monoclinic La2TaNbO8 in P2, No. 3, neutral point defect V_{La} (site 2 of 2), 24-atom supercell; HSE06@PBE; computed largest gap near E_F 2.754 eV; computed HOMO-LUMO gap 2.130 eV; net spin magnetisation per cell 3 μB; maximum local spin moment 0.342 μB
trigonal ScGe2SbTe5 in P3m1, No. 156; r²SCAN+rVV10; computed largest gap near E_F 0.423 eV; computed HOMO-LUMO gap 0.423 eV